First-principles data

Formula	Symmetry	System	Functional	Remark	Energy of defect formation with the Fermi level at the gap centre [eV]
ZnAlAsS	R3m	As on S's site, in the growth that favours it most	r2SCAN with HSE06 band edges	further charges may be stable	0.01
Lu2O11Ti4	C2/c	Sm_Lu defect, in the growth limit that most favours this defect	r2SCAN with HSE06 band edges	further charges may be stable	0.27
Cd2SeTe2Zn	Cmc2_1	N_Se defect, in the growth limit that most favours this defect	r2SCAN+rVV10 with HSE06 band edges	-	1.98
Ca2GeN4Si	I-4	Sb_Ge defect, host decomposition products as atomic reservoirs	r2SCAN with HSE06 band edges	further charges may be stable	3.13